DFT results

r2SCAN run on tetragonal W2Ir3Zn in P4/mmm (remark: metallic, and in good metals electrons carry most of the heat) finished: κ_el at 300 K from the Wiedemann–Franz relation = 80 W/mK, Pugh ratio (K/G) = 1.83, P-wave velocity V_P = 5.16 km/s, S-wave velocity V_S = 2.90 km/s, Debye velocity = 3.23 km/s, Debye temperature = 394 K, minimum lattice contribution to the thermal conductivity = 1.0 W/mK
r2SCAN run on orthorhombic Ti3ZnAl in Cmcm finished: density of states at the Fermi level = 0.46 per eV per atom